First-principles data

1. ZrNi<sub>4</sub>As<sub>2</sub> (0 0 1) surface (P4<sub>2</sub>/mnm, no. 136), 3.7 Å thick layer: r²SCAN calculated band gap E<sub>g</sub> 0.00 eV